Simulation summary

At the r2SCAN level, the (110) surface plane of NbCo2Cu intermetallic [Fm-3m] (6.1 Å film) shows a surface energy of 2.6 J/m².
According to mBEEF, the (101) surface plane of Ru4PdSi5 (ruthenium palladium silicide) [P4/mmm] (11.4 Å film) (remark: doubtful: it includes the strain energy of another functional's geometry) has a surface energy of 2.3 J/m².